silver nickel gallium fluoride (AgNi<sub>2</sub>GaF<sub>8</sub>) (space group Cmmm, orthorhombic) / HSE06 / theoretical band-gap energy 3.33 eV
Rb3Tb2YO6 (space group C2/m) / HSE06 (remark: 4f levels left out) / theoretical band-gap energy 5.08 eV